{"compound": "Si2SnGe", "space_group": "Cm", "method": "PBEsol", "energy of mixing from SiSn and SiGe in the P63mc structure [meV/atom]": 14.41}